First-principles data

Formula, System, Method, Result
pair of neutral Co and Cd atoms in vacuum, lowest-energy spin-unrestricted solution found, scalar-relativistic r2SCAN, ⟨S**2⟩ at r = 0.7 Å 0.77; ⟨S**2⟩ at r = 0.8 Å 0.78; ⟨S**2⟩ at r = 0.9 Å 1.17; ⟨S**2⟩ at r = 1 Å 1.93; ⟨S**2⟩ at r = 1.1 Å 3.77; ⟨S**2⟩ at r = 1.2 Å 0.98
pair of neutral Ge and Ir atoms in vacuum, lowest-energy spin-unrestricted solution found, scalar-relativistic r2SCAN, ⟨S**2⟩ at r = 1.4 Å 0.76; ⟨S**2⟩ at r = 1.5 Å 0.76; ⟨S**2⟩ at r = 1.6 Å 0.76; ⟨S**2⟩ at r = 1.8 Å 0.76; ⟨S**2⟩ at r = 2 Å 0.78
pair of neutral Li and In atoms in vacuum, lowest-energy spin-unrestricted solution found, scalar-relativistic r2SCAN, ⟨S**2⟩ at r = 1.4 Å 2.02; ⟨S**2⟩ at r = 1.5 Å 2.02; ⟨S**2⟩ at r = 1.6 Å 2.01; ⟨S**2⟩ at r = 1.8 Å 2.01; ⟨S**2⟩ at r = 2 Å 2.01; ⟨S**2⟩ at r = 2.2 Å 2.01
an isolated pair of neutral Ca and Pd atoms, "lowest electronic state found, spin-unrestricted", scalar-relativistic r2SCAN, ⟨S**2⟩ at r = 1.2 Å 0.00; ⟨S**2⟩ at r = 1.3 Å 0.00; ⟨S**2⟩ at r = 1.4 Å 0.00; ⟨S**2⟩ at r = 1.5 Å 0.00; ⟨S**2⟩ at r = 1.6 Å 0.00; ⟨S**2⟩ at r = 1.8 Å 0.00
pair of neutral Sb and Os atoms in vacuum, lowest-energy spin-unrestricted solution found, scalar-relativistic r2SCAN, ⟨S**2⟩ at r = 0.9 Å 0.76; ⟨S**2⟩ at r = 1 Å 0.76; ⟨S**2⟩ at r = 1.1 Å 0.76; ⟨S**2⟩ at r = 1.2 Å 0.76; ⟨S**2⟩ at r = 1.3 Å 0.75; ⟨S**2⟩ at r = 1.4 Å 0.76
pair of neutral Ti and Mn atoms in vacuum, lowest-energy spin-unrestricted solution found, scalar-relativistic r2SCAN, ⟨S**2⟩ at r = 1.8 Å 2.33
pair of neutral B and Ti atoms in vacuum, lowest-energy spin-unrestricted solution found, scalar-relativistic r2SCAN, ⟨S**2⟩ at r = 1.4 Å 0.75; ⟨S**2⟩ at r = 1.5 Å 0.76; ⟨S**2⟩ at r = 1.6 Å 0.77
pair of neutral Sr and Lu atoms in vacuum, lowest-energy spin-unrestricted solution found, scalar-relativistic r2SCAN, ⟨S**2⟩ at r = 2.4 Å 3.86; ⟨S**2⟩ at r = 2.6 Å 3.85; ⟨S**2⟩ at r = 2.8 Å 3.83; ⟨S**2⟩ at r = 3 Å 3.81
an isolated pair of neutral Kr and Pb atoms, "lowest electronic state found, spin-unrestricted", scalar-relativistic r2SCAN, ⟨S**2⟩ at r = 0.8 Å 2.03; ⟨S**2⟩ at r = 0.9 Å 2.02; ⟨S**2⟩ at r = 1 Å 2.02; ⟨S**2⟩ at r = 1.1 Å 2.01; ⟨S**2⟩ at r = 1.2 Å 2.01; ⟨S**2⟩ at r = 1.3 Å 2.01
pair of neutral K and Kr atoms in vacuum, lowest-energy spin-unrestricted solution found, scalar-relativistic r2SCAN, ⟨S**2⟩ at r = 3.25 Å 0.75; ⟨S**2⟩ at r = 3.5 Å 0.75
pair of neutral As and Br atoms in vacuum, lowest-energy spin-unrestricted solution found, scalar-relativistic r2SCAN, ⟨S**2⟩ at r = 0.6 Å 6.01; ⟨S**2⟩ at r = 0.7 Å 2.02; ⟨S**2⟩ at r = 0.8 Å 2.01; ⟨S**2⟩ at r = 0.9 Å 2.01; ⟨S**2⟩ at r = 1 Å 2.01; ⟨S**2⟩ at r = 1.1 Å 2.01
an isolated pair of neutral Al and I atoms, "lowest electronic state found, spin-unrestricted", scalar-relativistic r2SCAN, ⟨S**2⟩ at r = 0.25 Å 0.00; ⟨S**2⟩ at r = 0.3 Å 0.00; ⟨S**2⟩ at r = 0.35 Å 0.00; ⟨S**2⟩ at r = 0.4 Å 2.01; ⟨S**2⟩ at r = 0.45 Å 6.01; ⟨S**2⟩ at r = 0.5 Å 2.10
pair of neutral Sc and Mn atoms in vacuum, lowest-energy spin-unrestricted solution found, scalar-relativistic r2SCAN, ⟨S**2⟩ at r = 1.1 Å 0.00; ⟨S**2⟩ at r = 1.2 Å 0.00; ⟨S**2⟩ at r = 1.3 Å 2.01; ⟨S**2⟩ at r = 1.4 Å 2.01; ⟨S**2⟩ at r = 1.5 Å 2.03; ⟨S**2⟩ at r = 1.6 Å 2.07
pair of neutral As and Y atoms in vacuum, lowest-energy spin-unrestricted solution found, scalar-relativistic r2SCAN, ⟨S**2⟩ at r = 2.2 Å 0.00
pair of neutral Fe and Zr atoms in vacuum, lowest-energy spin-unrestricted solution found, scalar-relativistic r2SCAN, ⟨S**2⟩ at r = 0.6 Å 2.01; ⟨S**2⟩ at r = 0.7 Å 0.00; ⟨S**2⟩ at r = 0.8 Å 0.00; ⟨S**2⟩ at r = 0.9 Å 0.00; ⟨S**2⟩ at r = 1 Å 0.00; ⟨S**2⟩ at r = 1.1 Å 0.00
pair of neutral F and Cl atoms in vacuum, lowest-energy spin-unrestricted solution found, scalar-relativistic r2SCAN, ⟨S**2⟩ at r = 0.35 Å 2.00; ⟨S**2⟩ at r = 0.4 Å 0.35; ⟨S**2⟩ at r = 0.45 Å 0.23; ⟨S**2⟩ at r = 0.5 Å 0.00; ⟨S**2⟩ at r = 0.6 Å 0.00; ⟨S**2⟩ at r = 0.7 Å 0.00